First-principles data

rock-salt InP [Fm-3m], +2.4% uniaxial strain along [110] by r2SCAN meta-GGA → density of states within about 0.2 eV of the Fermi level 0.511 states/eV per atom, mean Fermi velocity 6.845 10⁵ m/s, uniaxial stress, positive in tension 2.613 GPa
MnCoNi2B4 [Pm, No. 6] by PET-OMat-S (machine-learned potential) (remark: without LO-TO splitting) → top optical phonon 771 cm⁻¹
La4Y3AlO12 [P-1, No. 2], (100)-plane biaxial strain: +2.4% by GGA-PBEsol → volume 14 Å³ per atom
PbCdSe2 [P63mc, No. 186], under uniaxial strain of -3% in the [11-20] direction by GLLB-SC → hole mass (harmonic mean over directions) 1.253 m_e